Calculated properties

Formula & Symmetry & System & Functional & Remark & Result \\
\hline
CNTi$_{2}$ & R-3m & +3% biaxial strain in the (0001) plane & DFT (PBEsol) & - & volume 10.0 Å3/atom \\
LiNaO & F-43m & - & DFT (PBE) & - & ΔE$_{f}$ -1.37 eV per atom \\
MgSe$_{3}$Zn$_{2}$ & P3m1 & - & r2SCAN meta-GGA & - & lowest zone-center optical phonon frequency (negative if imaginary) 48.08 cm-1 \\
S$_{4}$Se$_{2}$Sn$_{3}$ & - & 2D slab, +1% biaxial strain in its plane & GLLB-SC & doubtful & m$_{e}$* 0.37 m0 \\